Formula	System	Method	Remark	Result
an adlayer of PhEt on Ru(10-11)	1.59 nm² cell, PhEt: ethylbenzene	r²SCAN+rVV10//rev-vdW-DF2	not checked against measurements	adsorption energy per adsorbate averaged over the adlayer, 0.6 per square nanometre, negative if bound -3.29 eV; adsorption energy per adsorbate averaged over the adlayer, 1.3 per square nanometre, negative if bound -3.16 eV; adsorption energy per adsorbate averaged over the adlayer, 1.9 per square nanometre, negative if bound -3.02 eV; adsorption energy per adsorbate averaged over the adlayer, 2.5 per square nanometre, negative if bound -2.84 eV
AlF adsorbed on Mo(111)	lateral cell area: 1.2 nm²	optB88-vdW//rev-vdW-DF2	not checked against measurements; at best metastable in rev-vdW-DF2	adsorption energy per adsorbate averaged over the adlayer, 12.5 per square nanometre, negative if bound -2.81 eV